{"formula": "tetragonal Mg₄LaAl₃", "sg": "P4/mmm, No. 123", "xc": "r²SCAN", "V/N [Å³ per atom]": 24.1}
{"formula": "monoclinic Ba₂Sr₂TiGeS₈", "sg": "Pm, No. 6", "case": "in the Ba₂Sr₂PbGeS₈ lattice", "xc": "HSE", "⟨d_NN⟩ [Å]": 2.479, "average Ti-site bond length (4 nearest neighbors) [Å]": 2.245}
{"formula": "Ru2MoAl7Co", "sg": "Cm", "xc": "GGA-PBEsol", "remark": "without LO-TO splitting", "maximum zone-center phonon frequency (no LO-TO splitting) [1/cm]": 400}
{"formula": "tetragonal HfTiS₄", "sg": "I4̄, No. 82", "xc": "PET-MAD-S 1.6+D3(BJ) (machine-learned potential)", "bulk modulus B_0 [GPa]": 16}